crystal; symmetry; system; functional; remark; surface energy γ [J/m²]
HfCoSi3; Cmmm; (100) surface, 7.6 Å film; PBEsol; -; 2.05
BeZnTe2; No. 156; (11-20) surface plane, 10.3 Å film; HSE06; -; 0.24
Zr3CoSi2; No. 62; (001) surface plane, 10.3 Å film; HSEsol; doubtful: it includes the strain energy of another functional's geometry; 2.09
HfZr2Ga2; No. 127; (100) surface plane, 3.6 Å film; PBEsol; -; 2.28
TaNiP; No. 62; (010) surface plane, 7.1 Å film; PBEsol; -; 2.48
CaAuAl2; No. 63; (001) surface plane, 14.0 Å film; HSE06; doubtful: it includes the strain energy of another functional's geometry; 1.40
Y2CN2O2; No. 164; (11-20) surface plane, 9.2 Å film; r2SCAN; -; 1.11
SrMgAgAl2; Imm2; (010) surface, 6.8 Å film; PBEsol; -; 0.94